## substitutional nitrogen (N_O) near the interface in an amorphous SiO2-on-InGaZnO4 stack, both layers amorphous, z = 3.0 Å into a-InGaZnO4 (z = 0 at interface 1), bonding neighbors: 1 Ga, 1 In, 2 Zn
HISS results
remark: one site in one model; shallow levels aren't counted; includes a wider rearrangement of the stack; a more oxidized form may be more stable
equilibrium charge state for EF = E_VBM of a-InGaZnO4: 5 e
defect charge state with the Fermi level at the conduction band edge of amorphous InGaZnO4: -1 e